When the KI (001) surface (Fm-3m, #225) (7.0 Å film) is calculated with SevenNet-0 (machine-learned potential), the surface energy is 0.06 J/m2. Experimentally, the (001) surface of KI (Fm-3m) has a surface energy of 0.139 J/m² ((001) face, extrapolated to 0 K, cleavage or contact angle). When the neutral N vacancy (site 1 of 8) in ZrGe2Si3N8 (Pm, #6) (42-atom cell) is calculated with GGA-PBEsol, the mean outward shift of the defect site's first shell of neighbours is -0.084 Å and the largest shift of a host atom is 0.243 Å. We ran LDA on Ge substituting for Al (site 2 of 3) in GaAl3O6 (R3) (1 in 12) and found that its net spin moment of the cell is 0.926 μB and its largest spin moment on one atom is 0.242 μB. When neutral interstitial Zn in Zn6STe5 (P-4m2, #115) (24-atom cell) is calculated with PBEsol+D3, the net spin moment of the cell is 0.000 μB and the largest spin moment on one atom is 0.000 μB. When Mg2SnPBr3 (P4/mmm) is calculated with GGA-PBEsol, the volume is 25.1 Å³/atom. We ran WC on RbCdF3 (Pm-3m) and found that its computed band gap is 3.02 eV. We ran GGA-PBE on Ba2HfZrO6 (P4/mmm, #123) and found that its elastic constant C44 is 89.46 GPa. When the CaHF (110) surface (F-43m, #216) (5.7 Å film) is calculated with PBE+D3(BJ), the ionization energy is 4.71 eV.